a-InGaZnO (In:Ga:Zn = 3:1:2), O atom (bonded to 2 In, 1 Ga and 1 Zn; to 2 In and 1 Ga without the defect; 3.93 Å from the defect) at interstitial H (charge +1; as a hydroxyl; nearest metals Zn at 2.3 Å, Zn at 2.5 Å, Zn at 2.5 Å, In at 2.6 Å and In at 2.7 Å); r²SCAN (remark: such values missed their lab check; a learned potential made the glass); quadrupole coupling C_Q of ¹⁷O 3.43 MHz; field-gradient asymmetry η 0.56
am-InGaZnO$_4$, O atom (bonded to 2 In, 1 Ga and 1 Zn; to 1 In, 1 Ga and 1 Zn without the defect; 3.98 Å from the defect) at an O vacancy holding one H (charge +1; as H on metal; the missing O was bonded to 1 In, 1 Ga and 2 Zn; nearest metals Ga at 1.9 Å, In at 2.3 Å, Zn at 2.6 Å, Zn at 3.1 Å and In at 3.6 Å); LAK on r2SCAN geometries (remark: such values missed their lab check; a learned potential made the glass; includes a lasting rearrangement of the glass); quadrupole coupling C_Q of ¹⁷O 2.34 MHz
a-Ga-Zn-O (cation ratio Ga:Zn = 2:1), O atom (bonded to 2 Ga and 1 Zn; 3.13 Å from the defect) at an O vacancy (charge 0; the missing O was bonded to 3 Ga; nearest metals Ga at 1.4 Å, Ga at 1.6 Å, Ga at 2.3 Å, Zn at 3.2 Å and Ga at 3.3 Å); HSE06 on r2SCAN geometries (remark: such values missed their lab check; a learned potential made the glass); quadrupole coupling C_Q of ¹⁷O 4.89 MHz
amorphous Ga2O3, O atom (bonded to 3 Ga at 1.86 to 2.09 Å), defect-free, quenched sample 1; HSE06 on r2SCAN geometries (remark: such values missed their lab check; a learned potential made the glass; the sign means little, as η is near 1); quadrupole coupling C_Q of ¹⁷O -4.97 MHz
a-InGaZnO (In:Ga:Zn = 2:1:1), O atom (bonded to 1 In, 1 Ga and 1 Zn at 1.90 to 2.07 Å), quenched sample no. 4, free of defects; r²SCAN (remark: such values missed their lab check; a learned potential made the glass); quadrupole coupling C_Q of ¹⁷O 5.97 MHz; field-gradient asymmetry η 0.40
amorphous Ga-Zn oxide (Ga:Zn = 5:1), O atom (bonded to 3 Ga at 1.86 to 1.90 Å) (the 2nd highest in coupling of 3 such), defect-free, quenched sample 2; r²SCAN (remark: such values missed their lab check; a learned potential made the glass); quadrupole coupling C_Q of ¹⁷O 5.24 MHz; field-gradient asymmetry η 0.47
amorphous In2O3, O atom (bonded to 3 In at 2.04 to 2.06 Å), defect-free, quenched sample 3; LAK on r2SCAN geometries (remark: such values missed their lab check; a learned potential made the glass); quadrupole coupling C_Q of ¹⁷O 4.43 MHz
a-In-Zn-O (cation ratio In:Zn = 1:2), O atom (bonded to 1 In and 3 Zn; 2.53 Å from the defect) at interstitial H (charge -1; as H on metal; nearest metals Zn at 1.7 Å, Zn at 1.7 Å, Zn at 1.8 Å, Zn at 2.8 Å and In at 3.2 Å); HSE06 on r2SCAN geometries (remark: such values missed their lab check; a learned potential made the glass; it may ionize in a larger cell; usually not the lowest form at this charge); quadrupole coupling C_Q of ¹⁷O 2.65 MHz
a-InGaZnO (In:Ga:Zn = 3:2:1), O atom (bonded to 1 In, 1 Ga and 1 Zn at 1.81 to 2.05 Å), quenched sample no. 1, free of defects; HSE06 on r2SCAN geometries (remark: such values missed their lab check; a learned potential made the glass); quadrupole coupling C_Q of ¹⁷O 3.82 MHz
a-InGaZnO (In:Ga:Zn = 2:1:2), O atom (bonded to 1 In and 3 Zn; 3.37 Å from the defect) at an O vacancy (charge +2; the missing O was bonded to 1 In and 2 Ga; nearest metals Ga at 2.6 Å, In at 2.7 Å, Ga at 2.8 Å, Zn at 3.3 Å and Ga at 3.3 Å); LAK on r2SCAN geometries (remark: such values missed their lab check; a learned potential made the glass); quadrupole coupling C_Q of ¹⁷O -3.62 MHz
amorphous In-Ga-Zn oxide (In:Ga:Zn = 1:1:2), O atom (bonded to 1 In, 2 Ga and 1 Zn; 3.08 Å from the defect) at an O vacancy holding one H (charge +1; as H on metal; the missing O was bonded to 1 In and 2 Zn; nearest metals Zn at 1.8 Å, In at 2.0 Å, Zn at 2.8 Å, Zn at 2.9 Å and Zn at 3.0 Å); r²SCAN (remark: such values missed their lab check; a learned potential made the glass); quadrupole coupling C_Q of ¹⁷O 3.43 MHz; field-gradient asymmetry η 0.68
amorphous In-Ga-Zn oxide (In:Ga:Zn = 3:1:1), O atom (bonded to 2 In, 1 Ga and 1 Zn; 2.96 Å from the defect) at an O vacancy holding one H (charge -1; as H on metal; the missing O was bonded to 2 In and 1 Zn; nearest metals Ga at 1.1 Å, Zn at 1.8 Å, Zn at 2.0 Å, In at 3.3 Å and Zn at 3.4 Å); r²SCAN (remark: such values missed their lab check; a learned potential made the glass; it may ionize in a larger cell; metals trap two of the electrons, and in HSE06 such forms are almost never as stable as charge +1); quadrupole coupling C_Q of ¹⁷O -3.07 MHz; field-gradient asymmetry η 0.50
amorphous Ga-Zn oxide (Ga:Zn = 1:1), O atom (bonded to 2 Ga and 2 Zn; 3.87 Å from the defect) at an O vacancy holding two H (charge +2; as one H on metal and a hydroxyl; the missing O was bonded to 2 Ga and 2 Zn; nearest metals Ga at 1.8 Å, Zn at 2.6 Å, Zn at 2.9 Å, Ga at 3.0 Å and Zn at 3.1 Å); r²SCAN (remark: such values missed their lab check; a learned potential made the glass); quadrupole coupling C_Q of ¹⁷O -2.16 MHz; field-gradient asymmetry η 0.75
a-InGaZnO (In:Ga:Zn = 2:2:1), O atom (bonded to 3 Ga at 1.87 to 1.90 Å), quenched sample no. 2, free of defects; LAK on r2SCAN geometries (remark: such values missed their lab check; a learned potential made the glass); quadrupole coupling C_Q of ¹⁷O 5.40 MHz
amorphous In-Ga-Zn oxide (In:Ga:Zn = 10:1:1), O atom (bonded to 4 In at 2.15 to 2.30 Å), defect-free, quenched sample 3; r²SCAN (remark: such values missed their lab check; a learned potential made the glass); quadrupole coupling C_Q of ¹⁷O 1.28 MHz; field-gradient asymmetry η 0.79
a-InGaZnO (In:Ga:Zn = 2:3:1), O atom (bonded to 2 In and 2 Ga; 3.50 Å from the defect) at an O vacancy holding one H (charge +1; as H on metal; the missing O was bonded to 1 In and 2 Ga; nearest metals Ga at 1.8 Å, In at 2.2 Å, Ga at 2.9 Å, Ga at 3.4 Å and Ga at 3.6 Å); r²SCAN (remark: such values missed their lab check; a learned potential made the glass; includes a lasting rearrangement of the glass; the sign means little, as η is near 1); quadrupole coupling C_Q of ¹⁷O -2.68 MHz; field-gradient asymmetry η 0.95